Simulation summary

Q: What does PBE give for CdZn3O4 (Cm) (at 4 GPa)?
A: The harmonic average of the effective mass of holes over crystal directions is 0.246 m0.

Q: What does PBEsol give for Ca2F3Cl (R3m) (at 6 GPa) (remark: doubtful)?
A: The harmonic average of the effective mass of holes over crystal directions is 1.855 m0.

Task: estimate the PBEsol result for monoclinic ordered Sn0.125Si0.875C (Cm) (-0.5% biaxial strain in the (001) plane).
Answer: electron effective mass m* 0.29 m0

Task: estimate the SevenNet-0 (machine-learned potential) result for tetragonal cesium barium vanadium oxide (Cs2BaV4O12) (P4/mmm).
Answer: VRH shear modulus G 13.37 GPa, VRH Young's modulus 35.88 GPa, elastic stiffness coefficient c11 64.57 GPa, elastic stiffness coefficient c12 29.12 GPa, elastic stiffness coefficient c13 25.36 GPa and elastic stiffness coefficient c33 53.17 GPa